Simulation summary

With r2SCAN, we obtain for a (100)-oriented surface of YCo2Si2 [I4/mmm] (thickness t = 7.7 Å) a work function φ of 4.3 eV. With HISS, we obtain for Si_Ga (9-fold site) in LaPt6Ga4 [P-6m2] (1 of 12 replaced) an average DOS within approximately ±0.4 eV of the Fermi level of 0.327 states/eV per atom. Calculations on the (100) surface of Ir3Co [I4/mmm] (5.6 Å film) with PBEsol+DMFT yield a maximum long-time d-shell magnetic moment in the paramagnetic phase of 1.119 Bohr magnetons, a largest equal-time local magnetic moment of any d shell of 1.766 Bohr magnetons and a quasiparticle mass enhancement of 1.705. Calculations on a (001)-oriented surface of Co5Pd2 [C2/m] (thickness t = 15.1 Å) with PBEsol yield a work function φ of 4.8 eV. With PBEsol+D3, we obtain for V_Cl^{×} (next to 3 Cd) in a sheet of MgCd2Cl6 (27-atom host supercell) (remark: doubtful) a total magnetization of the cell of 0.000 Bohr magnetons and a highest spin moment of any atom of 0.000 Bohr magnetons. With HSE06, we obtain for V substituting for Ga in chalcopyrite CuGaTe2 [I-42d] (1 in 10) (remark: doubtful: the step to a band edge, which was taken from another method's bands, may not hold here) a calculated largest energy gap near the Fermi level of 1.329 eV and a calculated energy gap between occupied and unoccupied states of 1.329 eV. When undoped CuGaTe2 (chalcopyrite, I-42d) is measured, the band gap is 1.23 eV. With PBEsol, we obtain for LaCoBC [P4/nmm] a stiffness matrix element C13 of 95.42 GPa, a stiffness matrix element C33 of 216.5 GPa, a stiffness matrix element C44 of 41.86 GPa, a highest spin moment of any atom of 0.370 Bohr magnetons, a Poisson's ratio ν_H in the Hill approximation of 0.331 and a longitudinal wave speed c_L in a polycrystal of 5.498 km s⁻¹. With GFN1-xTB (tight binding), we obtain for a neutral Si vacancy (site 2 of 3) in Ge5Si3 [Pm] (32-atom cell) a calculated largest energy gap near the Fermi level of 0.245 eV and a calculated energy gap between occupied and unoccupied states of 0.000 eV. Calculations on Cd_Sn (site 2 of 3) in Ba2Rh3IrSn4 [P-4m2] (1 of 16 replaced) with PBEsol yield an average DOS within approximately ±0.4 eV of the Fermi level of 0.597 states/eV per atom. With HSE12s, we obtain for In2Au2Sn [P-3m1] an average DOS within approximately ±0.4 eV of the Fermi level of 0.384 states/eV per atom. Calculations on Ga substituting for Al in BaZn2AlSn [I4mm] (1 in 5) with r2SCAN yield a unit-cell parameter a of 4.633 Å, a cell parameter along the c axis of 11.20 Å, a mean distance between the dopant and its 5 nearest neighbours of 2.659 Å and a volume change per atom of -0.292 %. Calculations on Mg4In3 [P63/m] with vdW-DF-C09 yield an average DOS within approximately ±0.4 eV of the Fermi level of 0.397 states/eV per atom.